Computed values

Within PW91, NiTiSi2(001) (Pmmn, no. 59) (slab thickness = 4.8 Å) is found to have a density of states within about 0.2 eV of the Fermi level of 0.575 states/eV per atom.
Within PBE, Hf3Ge2 (P4/mbm, no. 127) is found to have a density of states within about 0.2 eV of the Fermi level of 0.681 states/eV per atom.
Within LDA, Nb2TaC3(001) (I4/mmm, no. 139) (slab thickness = 13.4 Å) is found to have a density of states within about 0.2 eV of the Fermi level of 0.327 states/eV per atom.
rock salt hafnium carbide(001) (slab thickness = 16.1 Å) was studied in PBE, where its density of states within about 0.2 eV of the Fermi level equals 0.125 states/eV per atom.
Within PBEsol, the (10-11) surface of Ir4Cd (R-3m) (9.5 Å film) is found to have a density of states within about 0.2 eV of the Fermi level of 1.115 states/eV per atom.
Within revPBE, NiAs-type SnPt (P63/mmc, no. 194) is found to have a density of states within about 0.2 eV of the Fermi level of 0.362 states/eV per atom and a mean Fermi velocity of 10.01 10⁵ m/s.
Within WC, Ga3Pt2(0001) (P-3m1, no. 164) (slab thickness = 20.9 Å) is found to have a density of states within about 0.2 eV of the Fermi level of 0.206 states/eV per atom.
A freestanding sheet of MoZrS4 (Pmmn, no. 59) (N = 2 layers) was studied in PBEsol, where its density of states within about 0.2 eV of the Fermi level equals 0.603 states/eV per atom.
GaPtCa(010) (Pnma, no. 62) (slab thickness = 4.4 Å) was studied in r2SCAN+SOC (remark: doubtful), where its density of states within about 0.2 eV of the Fermi level equals 0.341 states/eV per atom.
NbMn (R-3m) was studied in PBE, where its density of states within about 0.2 eV of the Fermi level equals 0.998 states/eV per atom and its mean Fermi velocity equals 4.450 10⁵ m/s.
Within PBE, WGeSi(100) (I4mm, no. 107) (slab thickness = 6.6 Å) is found to have a density of states within about 0.2 eV of the Fermi level of 0.761 states/eV per atom.
SbVN2Cl2 (R3m, no. 160) was studied in vdW-DF-C09, where its density of states within about 0.2 eV of the Fermi level equals 0.382 states/eV per atom, its spin polarisation near the Fermi level equals 19.28 % and its largest spin moment on one atom equals 0.380 μB.
MnP-type nickel monosilicide(100) (slab thickness = 10.3 Å) was studied in PBEsol, where its density of states within about 0.2 eV of the Fermi level equals 0.401 states/eV per atom.
The (10-10) surface of hcp Pb (P63/mmc) (12.0 Å film) was studied in rev-vdW-DF2, where its density of states within about 0.2 eV of the Fermi level equals 0.616 states/eV per atom.
A (001) surface slab of zirconium disilicide (t ≈ 9 Å, outermost Zr atoms replaced with Ti) was studied in PBE, where its density of states within about 0.2 eV of the Fermi level equals 0.424 states/eV per atom.
TiCuGe(100) (Cmcm, no. 63) (slab thickness = 5.6 Å) was studied in PBE, where its density of states within about 0.2 eV of the Fermi level equals 0.879 states/eV per atom.